First-principles data

[r2SCAN meta-GGA] hexagonal LuNb3O6 (No. 189): volume = 12.6 Å³ per atom
[r2SCAN meta-GGA] rhombohedral CuAl2Cr3S8 (No. 160): volume = 17.5 Å³ per atom
[r2SCAN meta-GGA] orthorhombic Y3GaS2 (No. 71): volume = 22.7 Å³ per atom
[r2SCAN meta-GGA] orthorhombic Pb2As2O7 (No. 74): volume = 12.2 Å³ per atom
[r2SCAN meta-GGA] orthorhombic Sn2GeO6 (No. 60): volume = 10.9 Å³ per atom
[r2SCAN meta-GGA] monoclinic La2Ce4O11 (No. 12): volume = 15.0 Å³ per atom
[r2SCAN+rVV10] Ca4LaCu4O8Cl2 (I4/mmm): volume = 13.4 Å³ per atom
[r2SCANh] monoclinic Ba2V2O7 (No. 12): volume = 18.3 Å³ per atom
[r2SCAN meta-GGA] triclinic La16O23(O2) (No. 1): volume = 18.1 Å³ per atom
[r2SCAN+rVV10] orthorhombic As2TeSe2 (No. 62): volume = 26.4 Å³ per atom
[r2SCAN meta-GGA] rhombohedral CaLaAlGeO6 (No. 146): volume = 10.7 Å³ per atom
[r2SCAN meta-GGA] orthorhombic Co24OsPt23 (No. 65): volume = 13.4 Å³ per atom
[r2SCAN meta-GGA] rhombohedral Ti7C6 (No. 166): volume = 10.9 Å³ per atom
[r2SCAN meta-GGA] trigonal Sr10AgO2(PO4)6 (No. 147): volume = 14.2 Å³ per atom
[r2SCAN meta-GGA] orthorhombic K3Cu2Au12 (No. 65): volume = 21.2 Å³ per atom
[r2SCAN meta-GGA] rhombohedral Mn2Co8Ir10B (No. 166): volume = 12.9 Å³ per atom